DFT-r2SCAN gives the (100) surface of YZrBi (space group I4/mmm) (8.5 Å film) an average nearest-neighbor distance ⟨d_NN⟩ of 3.104 angstrom, a slab thickness d between the centres of the outermost atoms of 6.921 angstrom and a shortest interatomic distance of 3.006 angstrom.

DFT-PBEsol gives tetragonal Cu1 Ni4 Pt5 (space group P4/mmm) a D(E) averaged from about 0.4 eV below to about 0.4 eV above E_F of 1.376 states/eV per atom, a spin polarization P close to the Fermi level of -31.28 % and a max. atomic spin moment m_s of 0.739 Bohr magnetons.